DFT results

Task: estimate the r²SCAN on HSE06 geometries result for a C–Ta defect pair (C_O–Ta_Hf) in ferroelectric orthorhombic hafnium(IV) oxide (charge 0, spin 1/2, on the O site with 3 Hf at a mean 2.10 Å, about C1 symmetry, nucleus: O with 3 Hf at 2.04 to 2.14 Å, 2.73 Å from the atom with the most spin) (remark: this charge is never the stable one; the electron may be partly the host's own).
Answer: e²qQ/h for ¹⁷O 1.66 MHz and local spin population from Voronoi analysis 0.040 electrons